First-principles data

sublimation Zn2(C8H18NO)2(Et)2(s) → Zn2(C8H18NO)2(Et)2(g) (C8H18NO has SMILES CC(CN(C)C)C(C)(C)[O-]), molecular solid, P21/c, 2 f.u. per primitive cell
functional: PBE0-D4//rev-vdW-DF2
remark: the same calculation in rev-vdW-DF2 missed its lab check on differences between like compounds
electronic sublimation energy (no vibrational corrections): 112.9 kJ mol⁻¹
Δ$_{sub}$H at 298 K: 109.7 kJ mol⁻¹
D4 dispersion correction to the static sublimation energy: 132.0 kJ mol⁻¹

Hf$_3$Si$_2$ (P4/mbm), r2SCAN lattice parameters and atomic positions
functional: HSE06 + Boltzmann transport with a constant mean free path
remark: the same calculation in r2SCAN missed its lab check
apparent carrier concentration from the magnitude of the mean Hall coefficient at 295 K: 11.9 ×10²² cm⁻³
Hall mobility per nanometre of carrier mean free path (T = 295 K): 0.326 cm² V⁻¹ s⁻¹

the gas-phase dissociation HfF2Cl → HfF2 + Cl
functional: CCSD(T)//ωB97X-D3(BJ)
remark: not checked against measurements; the spin-orbit correction may lower a closed shell slightly too much
bond dissociation energy at 0 K: 4.91 eV

C11b WSi$_2$ with W substituted on Si sites at the (112)[1-10] symmetric tilt grain boundary, areal concentration: one antisite defect in every 0.82 nm²
functional: DFT (PBEsol)
remark: not checked against measurements
Rice-Wang embrittlement energy per antisite atom, negative if embrittling, antisite atom at the most stable site of either fracture surface: 0.25 eV

isolated system of one neutral hydrogen atom and one neutral palladium atom, state: lowest found, energy reference: free atoms
functional: scalar-relativistic CCSD(T)
remark: not checked against measurements
E$_{int}$ at R = 0.25 Å: 602.9 eV
E$_{int}$ at R = 0.3 Å: 412.9 eV
E$_{int}$ at R = 0.35 Å: 289.0 eV
E$_{int}$ at R = 0.4 Å: 204.4 eV
E$_{int}$ at R = 0.45 Å: 145.8 eV
E$_{int}$ at R = 0.5 Å: 105.0 eV

W/Si/W sandwich with bcc (110) leads and an Si coverage of 7 atoms/nm², lower layer first, close-packed rows parallel
functional: RPBE
remark: the same calculation in r2SCAN missed its lab check; an idealized interface; the parted faces rebuild; a lower structure may exist
work of separation for the easiest cleavage plane: 4.63 J/m²

clean Ge(001)-(2×1) with a top layer of Si, reaction SiH2Cl2(g) → SiH2Cl* + Cl* (dissociative adsorption; the two halves go to the two atoms of one dimer) at whichever two nearby dimer atoms give the lowest path (bare Si and bare Si), A = 2.56 nm² per surface cell
functional: RPBE//r2SCAN+rVV10
remark: r2SCAN+rVV10 missed its lab check on barriers
activation energy from the adsorbed state: 0.04 eV
E$_{TS}$ relative to separated reactants: 0.20 eV
backward reaction barrier: 1.72 eV
overall energy barrier (largest rise from any state to a later one): 0.20 eV

Ta2AlC (P63/mmc), H trapped at a vacancy of Ta, H next to 1 Al and 2 Ta
functional: r2SCAN meta-GGA
smallest ħω of the three localized H modes in a rigid host lattice: 119 meV
intermediate ħω of the three localized H modes in a rigid host lattice: 154 meV
highest vibrational mode energy ħω of H (host atoms fixed): 174 meV

hydroxylated monoclinic ZrO2(-111), with 4.5 bridging OH per nm², reaction Zr(NMe2)4 → Zr(NMe2)3* + NMe2* (Zr(NMe2)4 = tetrakis(dimethylamido)zirconium) at a full inhibitor layer of acetic acid (bound by AcOH + OH* → C2H3O2* + H2O; 4.5 per nm²), less one molecule per cell,, 1.33 nm² cell
functional: r2SCAN+rVV10
remark: not checked against measurements; in the adsorbed product the ligand only bridges to the surface
reaction energy with the products still adsorbed, referenced to the separated reactants: -0.31 eV

CH3NCNCH2 adsorbed on Si-terminated CoSi2(111)
functional: optB88-vdW//rev-vdW-DF2
remark: the same calculation in rev-vdW-DF2 missed its lab check
formation energy E$_f$ with respect to gaseous CH$_4$, NH$_3$ and H$_2$: 3.99 eV

amorphous HfO$_2$ with an OH coverage of 6.7 nm⁻², etch step *Hf + *OH + HF(g) → *Hf-F + H2O(g) (HF turning OH into H2O), surface area of 1.19 nm² per cell
functional: transition-state theory on HSE06-D3(BJ)//r2SCAN+rVV10
remark: not checked against measurements; one patch of a glass that a learned potential made; other bonds change too; the products lie above the transition state
decadic logarithm of the reaction rate constant in s⁻¹ for an intermediate passing over the barrier at 25 °C: 8.5
decadic logarithm of the reaction rate constant in s⁻¹ for an intermediate passing over the barrier at 250 °C: 10.5
decadic logarithm of the reaction rate constant in s⁻¹ for an intermediate passing over the barrier at 600 °C: 11.6

dissociative electron attachment to gas-phase C$_2$F$_5$CN yielding CF$_3$CFCN⁻ + F, parent molecule: pentafluoropropionitrile
functional: r2SCAN-D4//ωB97X-D3(BJ)
remark: not checked against measurements
thermochemical threshold at 0 K: 1.81 eV

gas-phase ion-pair formation e⁻ + TaMeCl4 → TaCl4⁺ + CH3⁻ + e⁻
functional: B2GP-PLYP-D3(BJ)//ωB97X-D3(BJ)
remark: not checked against measurements
thermochemical threshold at 0 K: 9.46 eV

TiN(111)/orthorhombic Hf$_{0.5}$Zr$_{0.5}$O$_2$/TiN(111) stack with 5.6 additional O atoms per nm², O atom (bonded to 1 Hf at 2.04 Å and 3 Ti at 2.13 to 2.14 Å; 1.2 Å outside the electrode's outer plane that the polarization points towards) in a stack
functional: LAK ΔSCF on r2SCAN geometries
remark: atoms' shifts narrowly missed their lab check; one small model of the interface; the oxide has a head-to-head domain wall; the oxide's binding energies are probably too high
O 1s binding energy relative to the Fermi level, calibrated to one measured line: 531.41 eV

dimerized Si(100)-(2×1) with one terminal Si-H bond per dimer atom, etch step (*Si)2(*SiH)Si(NH2) + HF(g) → (*Si)2SiF(NH2) + *SiH2 (HF breaking the Si-Si dimer bond), simulation cell of 1.18 nm²
functional: r2SCAN+rVV10
remark: not checked against measurements
adsorption energy E$_{ads}$ before reaction (negative = exothermic): -0.59 eV
E(product) − E(separated reactants): -1.53 eV

gaseous TiH3⁺, triplet, rearranged, cation of: titanium trihydride
functional: ωB97M-V//ωB97X-D3(BJ)
remark: the singlet is spin-contaminated, so the true gap is probably about twice this
E(singlet) − E(triplet): 0.43 eV

low-density amorphous InGaZnO$_4$ (5.24 g/cm³), O atom (bonded to 2 In, 1 Ga and 1 Zn at 1.94 to 2.28 Å), melt-quench model no. 2, without defects
functional: HSE06 on r2SCAN geometries
remark: such values missed their lab check; a learned potential made the glass
nuclear quadrupole coupling constant C_Q of ¹⁷O: 2.55 MHz

wurtzite AlN (P63mc), Mn on Al's site
functional: r2SCAN meta-GGA
number of unpaired electrons (q = +2): 2
number of unpaired electrons (q = +1): 3
number of unpaired electrons (q = 0): 4
number of unpaired electrons (q = -1): 5
on-site magnetic moment of Mn in the +2 charge state, integrated over the PAW sphere: 1.97 μ_B
on-site magnetic moment of Mn in the +1 charge state, integrated over the PAW sphere: 2.81 μ_B

non-crystalline Y$_2$O$_3$ layer over a non-crystalline SiO$_2$ underlayer, O atom (bonded to 1 Si at 1.65 Å and 2 Y at 2.25 to 2.28 Å; 1.0 Å into the amorphous Y2O3 from the interface) in a stack
functional: r2SCAN ΔSCF on HSE06 geometries
remark: atoms' shifts narrowly missed their lab check; one small model of the interface
O 1s chemical shift from the average binding energy in the bulk-like region of the amorphous Y$_2$O$_3$: 1.64 eV

rutile TiO2 (P42/mnm), Zn on Ti's site, charge 0
functional: r2SCAN meta-GGA
atoms-in-molecules (AIM) charge of one oxygen atom 4.7 Å from the defect's center: -1.15 e

Si–C scission (cluster: SiF$_3$-CH$_3$, model for: low-k SiCOH, etchant: aq. F⁻), associative alternative to the lowest reaction path identified, at 1 M etchant with 4 more explicit waters
functional: LC-ωPBE-D3(BJ)/SMD//B3LYP-D4
remark: this method missed its lab check; a structure keeps a stray imaginary mode
activation free energy at 25 °C (largest rise from the reactants or any earlier minimum): 134.7 kJ mol⁻¹

addition reaction MoO$_2$Br$_2$ + H$_2$O → MoO(OH)$_2$Br$_2$ in the gas phase
functional: transition-state theory with Eckart tunneling on ωB97M-V//ωB97X-D3(BJ)
remark: not checked against measurements; may be far slower at low pressure
log10 of the bimolecular rate constant in cm³/(molecule·s) at 100 °C (high-pressure limit): -24.4
log10 of the bimolecular rate constant in cm³/(molecule·s) at 200 °C (high-pressure limit): -22.3
log10 of the bimolecular rate constant in cm³/(molecule·s) at 300 °C (high-pressure limit): -20.8
log10 of the bimolecular rate constant in cm³/(molecule·s) at 400 °C (high-pressure limit): -19.7

isolated system of one neutral phosphorus atom and one neutral molybdenum atom, lowest-lying state found, unrestricted orbitals
functional: scalar-relativistic r2SCAN
mean-square total spin ⟨S²⟩ at a distance of 0.5 Å: 0.75
mean-square total spin ⟨S²⟩ at a distance of 0.6 Å: 0.76
mean-square total spin ⟨S²⟩ at a distance of 0.7 Å: 0.75
mean-square total spin ⟨S²⟩ at a distance of 0.8 Å: 0.76
mean-square total spin ⟨S²⟩ at a distance of 0.9 Å: 0.76
mean-square total spin ⟨S²⟩ at a distance of 1 Å: 0.76

ruthenium, substitutional lithium atom ($\mathrm{Li_{Ru}}$)
functional: DFT (PBEsol)
remark: this method missed its lab check
relaxation volume: -1.3 Å^3
strain derivative of the formation energy under tensile biaxial strain in the (001) plane: 62 meV/%
∂E$_{form}$/∂ε for [100] uniaxial loading with free lateral relaxation, tensile strain positive: 23 meV/%